Simulation summary

When O5SnZn4 (space group Immm) is calculated with MACE-MPA-0 (machine-learned potential) (remark: without LO-TO splitting), the highest-frequency Γ mode without LO–TO splitting is 459 cm⁻¹. We ran SevenNet-l3i5 (machine-learned potential) on La4Rh4InGa (space group C2/m) and found that its cell volume per atom is 23.1 A^3/atom. When Cd4Co (space group Ibam) is calculated with PBEsol (remark: doubtful), the magnetization M is 0.21 Bohr magnetons per atom. We ran SCAN on strontium indium oxide (space group Ama2) (remark: doubtful: it includes the strain energy of another functional's geometry) and found that its ΔEf is -2.04 eV per atom.